Simulation summary

DFT-PBEsol gives Ru4CoAu4 [I4/mmm] a density of states within about 0.4 eV of the Fermi level of 1.184 states/eV per atom, a spin polarisation near the Fermi level of -20.30 %, a largest spin moment on one atom of 1.940 μB and an energy of mixing from Ru4Au5 and Ru4Co5 in the I4/mmm structure of 69.55 meV/atom.
DFT-PBEsol gives La2Ni2O5 [C2/c, #15] (remark: doubtful: the moment doesn't fit the electron count, so bands are partly filled on this k-mesh) a density of states within about 0.4 eV of the Fermi level of 0.255 states/eV per atom, a spin polarisation near the Fermi level of -37.93 % and a largest spin moment on one atom of 0.964 μB.
DFT-PBEsol predicts that Zr at the Pt position in Pt2B [P6_3/mmc, #194] (substituted fraction x = 1/16) has a density of states within about 0.4 eV of the Fermi level of 0.433 states/eV per atom.
DFT-PBEsol gives Ni2AuAl5 [P2, #3] a density of states within about 0.4 eV of the Fermi level of 0.315 states/eV per atom.
r²SCAN+rVV10+SOC predicts that Sb at the Sn position (next to 4 Hf, 4 Nb and 1 Zr) in HfZrNb2Sn2 [I4mm, #107] (substituted fraction x = 1/10) has a density of states within about 0.4 eV of the Fermi level of 0.496 states/eV per atom.
r²SCAN+rVV10 gives Sn at the Co position in B2 CoGa [Pm-3m, #221] (substituted fraction x = 1/16) a density of states within about 0.4 eV of the Fermi level of 0.411 states/eV per atom, a spin polarisation near the Fermi level of 5.27 %, a net spin moment of the cell of 9.638 μB and a largest spin moment on one atom of 0.844 μB.
DFT (LDA) predicts that a free-standing 2D crystal of VTe5 has a density of states within about 0.4 eV of the Fermi level of 0.414 states/eV per atom, a spin polarisation near the Fermi level of 49.45 % and a largest spin moment on one atom of 1.543 μB.
LAK gives In at the Ti position (next to 9 Pd and 5 Ti) in Ti3Pd5 [P4/mmm, #123] (16.7% In-doped) a density of states within about 0.4 eV of the Fermi level of 0.599 states/eV per atom.
HISS gives Br at the Se position in Y8SiTe3Se3 [R-3m, #166] (substituted fraction x = 1/6) a density of states within about 0.4 eV of the Fermi level of 0.353 states/eV per atom.
DFT-r2SCAN gives BaPd2PSb [I4/mmm, #139] a density of states within about 0.4 eV of the Fermi level of 0.402 states/eV per atom.
DFT-r2SCAN predicts that a neutral vanadium-site vacancy in V2TaNb2C5 [C2/m, #12] (supercell of 30 atoms) has a density of states within about 0.4 eV of the Fermi level of 0.335 states/eV per atom.
BEEF-vdW gives HfCoGe [P4/nmm, #129] a density of states within about 0.4 eV of the Fermi level of 0.721 states/eV per atom.
DFT-PBEsol gives W substituting for Nb (5-fold site) in Ba2Nb5O9 [P4/mmm] (1 in 10) (remark: doubtful) a density of states within about 0.4 eV of the Fermi level of 0.216 states/eV per atom.
HSE12s gives Te substituting for Se in Pd3Se4 [I41/amd] (1 in 16) a density of states within about 0.4 eV of the Fermi level of 0.348 states/eV per atom.
DFT-r2SCAN predicts that a neutral Pt-site vacancy (site 2 of 3) in SrPt3 [R-3m, #166] (supercell of 36 atoms) has a density of states within about 0.4 eV of the Fermi level of 0.527 states/eV per atom.
DFT-HSE06 predicts that Pb at the Ag position (site 3 of 4) in Pt3Ag2 [P1, #1] (substituted fraction x = 1/12) has a density of states within about 0.4 eV of the Fermi level of 0.506 states/eV per atom.
DFT-r2SCAN predicts that a neutral Sn-site vacancy (11-fold site) in Ca2Au3Sn2 [C2/m, #12] (supercell of 42 atoms) has a density of states within about 0.4 eV of the Fermi level of 0.344 states/eV per atom.
DFT-r2SCAN predicts that a neutral Te-on-Hf antisite in HfZrCTe [P-3m1] (32-atom cell) has a density of states within about 0.4 eV of the Fermi level of 0.271 states/eV per atom.
AM05 predicts that HfNi3Zn2 [P-3m1] has a density of states within about 0.4 eV of the Fermi level of 0.595 states/eV per atom.
DFT-HSE06 predicts that Sn at the Sb position in Zr5Al2Sb [Fmmm, #69] (substituted fraction x = 1/4) has a density of states within about 0.4 eV of the Fermi level of 0.802 states/eV per atom.
SOGGA gives Hg at the Au position (7-fold site) in Au2SnBi2 [P-1, #2] (substituted fraction x = 1/12) a density of states within about 0.4 eV of the Fermi level of 0.459 states/eV per atom.
DFT-PBEsol gives MgNi3PdAg4 [Imm2, #44] a density of states within about 0.4 eV of the Fermi level of 1.008 states/eV per atom, a spin polarisation near the Fermi level of -13.51 %, a largest spin moment on one atom of 0.144 μB and an energy of mixing from MgPd4Ag4 and MgNi4Ag4 in the I4/mmm structure of 7.873 meV/atom.
DFT-PBEsol predicts that Hf4Zr3C7 [R-3m, #166] has a density of states within about 0.4 eV of the Fermi level of 0.154 states/eV per atom.
DFT-PBEsol gives a neutral Sc vacancy (next to 3 P and 3 S) in Sc6P2S3O [P-1] (36-atom cell) a density of states within about 0.4 eV of the Fermi level of 0.351 states/eV per atom.
DFT-r2SCAN gives Ta at the Ti position (15-fold site) in Ti2Nb4Co7 [R3m, #160] (substituted fraction x = 1/8) a density of states within about 0.4 eV of the Fermi level of 1.064 states/eV per atom, a spin polarisation near the Fermi level of -5.34 % and a largest spin moment on one atom of 1.836 μB.
DFT-HSE06 gives Tl2Fe3S4 [Ibam] a density of states within about 0.4 eV of the Fermi level of 0.346 states/eV per atom.
WC gives Zn at the Al position in AuAl [I4/mcm, #140] (substituted fraction x = 1/16) a density of states within about 0.4 eV of the Fermi level of 0.269 states/eV per atom.
DFT (LDA) predicts that IrRh4Cu2 [Imm2] has a density of states within about 0.4 eV of the Fermi level of 1.219 states/eV per atom.
DFT-PBEsol predicts that Si at the Sb position (next to 2 Au and 3 Se) in AuSb3Se3 [P2_1/m, #11] (substituted fraction x = 1/12) has a density of states within about 0.4 eV of the Fermi level of 0.345 states/eV per atom.
DFT-PBEsol predicts that Rh at the Hf position (15-fold site) in Hf5Si3 [P6_3/mcm, #193] (substituted fraction x = 1/20) has a density of states within about 0.4 eV of the Fermi level of 0.540 states/eV per atom.
DFT-HSE06 gives a neutral Au-on-Ge antisite (4-fold site) in Ba2Au5Ge3 [P-4m2] (30-atom cell) a density of states within about 0.4 eV of the Fermi level of 0.302 states/eV per atom.
DFT-r2SCAN predicts that a neutral Ba-site vacancy (next to 2 Cu and 10 Ge) in Ba2CuGe3 [Fmmm, #69] (supercell of 24 atoms) has a density of states within about 0.4 eV of the Fermi level of 0.397 states/eV per atom.